Formula, Space group, Method, Mean distance from Si to its 6 nearest neighbours [Å]
C1 Si3 W4, Fmm2, r2SCAN, 2.479